Computed values

| Crystal | Method | Adsorption energy of atomic oxygen at 1/4 monolayer coverage [eV] | Φ(1/4 ML) − Φ(clean) [eV] |
|---|---|---|---|
| O-covered Ru–Rh–Ru(0001) surface | BEEF-vdW (Quantum ESPRESSO, free layers: 2, k points: 12, layers: 4) | -2.78 | 0.31 |